First-principles data

The recoil ejection of Br from the surface of initially bare Al(111), then modified (added Br: 4.8 per nm²) (kick along the outward normal to the Br atom, which has 1 Br-Al bond to the surface and is outermost, 0.83 nm² cell at 0 K, one trajectory after a recoil of 3.912 eV, the departing fragment being the kicked atoms with any ligands that hung on them, less any that have broken away) was studied in r2SCAN molecular dynamics, where its kinetic energy of the departing fragment along the normal (at 194 fs) equals 0.39 eV and its kinetic energy of the departing fragment along the normal (at 271.92 fs) equals 0.14 eV. A surface Al atom (bonded to 3 N; 1.9 Å below the adsorbate-free surface's top heavy atom) beside intact adsorbed ZnEt2 on AlN(0001), with three F for every four top Al atoms (coverage 1.00 per nm²) was studied in HSE06 ΔSCF on r2SCAN+rVV10 geometries (remark: its lab check passed, but had no case like this; the slab has an unscreened polarization field; the slab's own field lowers the top's lines by roughly 0.55 eV against the substrate's; its calibration, in a metal, may not carry over; at best metastable, as a reacted form is lower; a bond of the surface opens), where its core-level Al 2p3/2 binding energy (from the vacuum level of the adsorbate-free surface, calibrated to one measured line) equals 80.81 eV. An O atom (bonded to 3 In and 1 Zn; 2.69 Å from the defect) at interstitial H (charge -1; as H on metal; nearest metals Zn at 1.6 Å, Zn at 2.4 Å, In at 2.7 Å, In at 3.3 Å and In at 3.4 Å) in amorphous In-Zn oxide (In:Zn = 2:1) was studied in LAK on r2SCAN geometries (remark: such values missed their lab check; a learned potential made the glass; usually not the lowest form at this charge), where its quadrupole coupling C_Q of ¹⁷O equals -1.58 MHz. The complex formed by a gallium-for-indium substitution and a nitrogen-for-oxygen substitution in cubic indium(III) oxide (charge +2, C1 symmetry, atom: the defect's N, with 1 O, 1 Ga and 1 In as neighbours) was studied in DFT (r2SCAN), where its single-atom (Einstein) wavenumber (stiffest axis, with all other atoms held) equals 783 cm-1, its single-atom (Einstein) wavenumber (middle axis, with all other atoms held) equals 571 cm-1 and its single-atom (Einstein) wavenumber (softest axis, with all other atoms held) equals 275 cm-1. Within LC-ωPBE-D3(BJ)/SMD//B3LYP-D4, In–P oxidation by H$_{2}$O$_{2}$(aq) in InP modeled as the In(OH)$_{2}$(H$_{2}$O)-PH$_{2}$ cluster (2 additional explicit water molecules, 1 M etchant, stepwise oxidation) (remark: this method missed its lab check; includes the metal's uptake of water; the metal may hold too few waters) is found to have a Gibbs energy of the reactant complex relative to the separated reactants (25 °C) of -9.6 kJ/mol, a Gibbs energy of the first transition state relative to the separated reactants (P-O forms, O-O breaks and H transfer, 25 °C) of 130.3 kJ/mol, a Gibbs energy of the first intermediate relative to the separated reactants (with the bond whole and no new group other than water on the metal after the oxidant has split, 25 °C) of -328.5 kJ/mol, a Gibbs energy of the second intermediate relative to the separated reactants (with the bond whole and a new group other than water on the metal after the oxidant has split, 25 °C) of -338.6 kJ/mol, a Gibbs energy of the third transition state relative to the separated reactants (2 H transfers, 25 °C) of -314.7 kJ/mol and a Gibbs energy of the third intermediate relative to the separated reactants (with the bond whole and a new group other than water on the metal after the oxidant has split, 25 °C) of -335.9 kJ/mol. An In atom (neighbours O at 2.03, 2.06, 2.11, 2.24 and 2.46 Å; nearest metal Zn at 3.08 Å) in amorphous 2:1:2 indium-gallium-zinc oxide (pristine, quenched model 6) was studied in HSE06 ΔSCF on r2SCAN geometries (remark: not checked against measurements; a learned potential made the glass), where its core-level In 3d binding-energy shift (relative to its element's mean in the defect-free film) equals 0.23 eV. Within r2SCAN+rVV10, the etch step (*Ge)GeH2F → *GeH + GeHF(g) (GeHF leaving) on Ge(111), with one H on each top Ge atom (1.25 nm² cell) (remark: its k-points omit Γ, so the gap may be too wide) is found to have a lowest unoccupied level of the slab (after the step, with any gaseous product gone, relative to vacuum) of -3.20 eV. Within RPBE//r2SCAN+rVV10, the removal of one surface atom as SiBr2(g) on originally adsorbate-free Si(111) in the (2×2) adatom/rest-atom reconstruction, with 1.3 Br nm⁻² added by adsorption (1.53 nm² supercell) (remark: not checked against measurements; an upper bound) is found to have a removal energy (at the easiest site found, with any ligands taken from the surface) of 3.47 eV.